Computed values

r²SCAN+rVV10 run on C6HN2OS4 in Fdd2 finished: magnetic moment = 0.1 μB/atom
r²SCAN + spin-orbit coupling run on Na₂CaZrO₄ in P2/m, monoclinic finished: spin splitting ΔEVB = 0.00 meV, VB spin-splitting coefficient α = 0.00 eV Å, spin-orbit-induced spin splitting in the conduction band = 0.00 meV, conduction-band spin-splitting coefficient α = 0.00 eV Å
r2SCAN run on La₃MnAlS₇ in P6₃, hexagonal finished: splitting between the top valence band and the next same-spin band = 0.00 eV
r2SCAN run on Cr₄SnSe₈ in F-43m, cubic finished: occupation n_3d per Cr atom = 4.7, occupied Cr 3d band center relative to the Fermi level = -1.92 eV, occupation n_5s per Sn atom = 1.3, occupied Sn 5s band center relative to the Fermi level = -8.28 eV, occupation n_5p per Sn atom = 1.9, occupation n_4p per Se atom = 4.5
r²SCAN+rVV10 shifted to the HSE06 gap run on CsLi₂OsCl₈ in P-1, triclinic finished: calculated optical absorption onset relative to Eg = 0.01 eV, direct absorption edge (α = 10 μm⁻¹) = 1.88 eV, absorption coefficient at 589 nm from direct transitions = 19 per μm, ideal solar cell efficiency η (thickness L = 0.5 μm, direct absorption) = 29.1 %
r²SCAN+rVV10 run on AcSiS₃ in P2₁/c, monoclinic finished: calculated min. direct gap (incl. SOC) = 3.23 eV
HSE06 run on K2Cu2ThSe4 in C2/m finished: calculated VBM–CBM gap = 1.6 eV
r2SCAN run on Ti2V2Rh in I4/mmm finished: nearest-neighbour V–V distance = 2.56 Å, shortest Ti–Rh distance = 2.68 Å
r2SCAN run on MnNiPtGa in F-43m finished: magnetisation μ0M = 1.01 T, P(EF) = -50 %
r2SCAN run on Ca₂Cu₂Zn in C2/c, monoclinic finished: occupation n_3d per Cu atom = 9.9, occupied Cu 3d band center relative to the Fermi level = -3.12 eV, occupation n_3d per Zn atom = 10, occupied Zn 3d band center relative to the Fermi level = -7.25 eV
r2SCAN run on Mg₂Pt₃Cu in Cmmm, orthorhombic finished: occupation n_5d per Pt atom = 9.3, occupied Pt 5d band center relative to the Fermi level = -3.09 eV, occupation n_3d per Cu atom = 9.8, occupied Cu 3d band center relative to the Fermi level = -2.42 eV
r2SCAN run on V2Mo3Cr2 in C2/m finished: bulk elastic modulus = 173 GPa
r2SCAN run on Pd₈Bi₂As in P4/mmm, tetragonal finished: enthalpy of formation = -0.3 eV atom⁻¹
r²SCAN+rVV10 run on Ba₃Al₃As₅ in R-3c, rhombohedral finished: occupation n_5p per Ba atom = 6.0, DOS-weighted average of E − E_VBM over occupied Ba 5p states = -13.39 eV, occupation n_3p per Al atom = 1.9, occupation n_4s per As atom = 1.6, DOS-weighted average of E − E_VBM over occupied As 4s states = -10.09 eV, occupation n_4p per As atom = 4.3
r²SCAN+rVV10 run on (NH₄)₂S in Fm-3m, cubic finished: energy above the hull (EAH) = 0.0 meV atom⁻¹, atomisation energy per atom = 3.23 eV atom⁻¹, density = 1.07 g/cm^3
r²SCAN+U run on SrVF₆ in P-1, triclinic finished: B/G = 2.21, speed of longitudinal sound waves = 4.36 km/s, transverse elastic wave velocity vt = 2.32 km/s, Debye sound velocity vD = 2.59 km/s, Debye characteristic temperature = 332 K, minimum phonon thermal conductivity = 0.93 W/m·K